DFT results

formula & space group & system & method & remark & result \\
\hline
InSe & P63/mmc & - & r²SCAN+D4 & - & electronic density of states near the Fermi level (within about 0.2 eV) 0.311 states/eV per atom; average band velocity magnitude at EF 8.074 10⁵ m/s; energy difference ΔE with respect to the R3m phase 147.6 meV per atom \\
Ca2In2O5 & No. 139 & - & DFT-PBEsol & doubtful: the k-mesh, or the interpolation on it, may be too coarse & arithmetic mean of the Voigt and Reuss shear moduli 22.04 GPa; aggregate Young's modulus Y (VRH) 60.29 GPa; ν (Hill average) 0.368 \\
TiNi3GeSi3 & No. 6 & - & DFT-r2SCAN & - & volume 13 Å^3/atom \\
defect chalcopyrite HgGa2S4 & I-4 & +1.5% biaxial strain in the (001) plane & DFT-PBEsol & - & total energy per atom referenced to zero strain 1.290 meV per atom; mean biaxial stress (tension positive) 0.681 GPa \\